Simulation summary

| Crystal | Symmetry | System | Functional | Remark | Result | experiment |
|---|---|---|---|---|---|---|
| CsBr | P6₃/mmc | initial space group P63/mmc | G0W0+BSE | - | refractive index at 589 nm with excitons 1.677 | CsBr (Pm-3m): refractive index 1.67 (at 3000 nm) |
| rock-salt AgCl | Fm-3m | - | evGW0@PBEsol | - | computed band gap 2.34 eV | band gap 3.2 eV (rock-salt, 300 K, indirect) |
| Mg2SnSiN4 | I-42m | at 5 GPa | DFT (PBEsol) | without LO-TO splitting | highest zone-center phonon 807 cm⁻¹ | - |
| ordered Ba₀.₅Ca₀.₅WO₄ | I-4 | - | PET-MAD-S 1.6 (machine-learned potential) | - | bulk modulus 74 GPa | - |
| BaScTe₂F | P4/mmm | - | hybrid DFT (HSE06) | - | computed smallest direct gap 0.899 eV | - |
| corundum-type V₂O₃ | - | - | PBEsol+DMFT | - | largest lasting moment of a d shell in the paramagnet 1.629 μB; largest instantaneous moment of a d shell 2.062 μB; mass enhancement of the quasiparticles 4.904 | - |
| Ta₂MoNi | P4/mmm | - | hybrid DFT (HSE06) | - | elastic Debye temperature 302.0 K | - |
| CsSbCl₆ | R-3 | -2.4% biaxial strain parallel to (0001) | DFT (LDA) | - | volume 25.6 Å³ per atom | - |